Computed values

Task: estimate the RPBE on rescaled PBEsol geometries result for the type-B close-packed step edge with a triangular microfacet on the Ti-terminated (111) face of TiN (Fm-3m) ((332) vicinal, unreconstructed one-layer step, 13.8 Å wide terraces, PBEsol lowest-energy edge termination at midpoint chemical potentials, least-coordinated Ti having 3 neighbours, Δn(N) = +0.67 per period vs. bulk and terraces) (remark: such dipoles came out smaller than the few measured ones).
Answer: step dipole moment per period (positive if it lowers the work function) 0.417 D

Task: estimate the DFT-PBEsol result for the close-packed A-step edge (square microfacet) on the (111) face of Co (Fm-3m) (non-reconstructed (223) vicinal slab, 1 ML step height, 9.9 Å terrace width) (remark: such dipoles came out smaller than the few measured ones).
Answer: step dipole moment per period (positive if it lowers the work function) 0.221 D

Task: estimate the DFT-PBEsol result for the [-111] step on the (211) surface of W (Im-3m) (non-reconstructed (734) vicinal slab, 1 ML step height, 15.6 Å terrace width) (remark: rough, as it depends on the slab's thickness; such dipoles came out smaller than the few measured ones).
Answer: step dipole moment per period (positive if it lowers the work function) -0.027 D